First-principles data

Ca4Hf3O10 in Pbca; HSE06 hybrid DFT; calculated bandgap energy 6.20 eV
Rh4CuIn5 in P4/m, (210) surface; RPBE; E_ads(H) from RPBE -0.21 eV
FeCo7 in Fm-3m; r2SCAN meta-GGA; average volume per atom 11.0 Å³/atom
Pt8Ge5As3Se8 in P1; r2SCAN meta-GGA; ΔHf -0.53 eV atom⁻¹